Simulation summary

| Compound | Symmetry | Functional | Result |
|---|---|---|---|
| cubic intermetallic TiPdPtGa | F-43m | HSE06 | calculated energy gap 0.00 eV |
| monoclinic ThCdK2TeS3 | Pm | HSE06 | calculated energy gap 1.97 eV |
| trigonal intermetallic CaNi2PdZn2 | P-3m1 | PBEsol | mean atomic volume 15.6 A^3/atom |
| NaZnIrH6 | F-43m | PBEsol | mean atomic volume 8.2 A^3/atom |